Simulation summary

With GGA-PBEsol, we obtain for MgCdSn<sub>2</sub>O<sub>6</sub> in R3 a hole conductivity effective mass (directional harmonic mean) of 2.276 m₀. With LDA, we obtain for Zn<sub>2</sub>GaSc<sub>3</sub>O<sub>8</sub> in Cm (same cell size and shape as Zn<sub>2</sub>GaAl<sub>3</sub>O<sub>8</sub>) a hole conductivity effective mass (directional harmonic mean) of 1.315 m₀.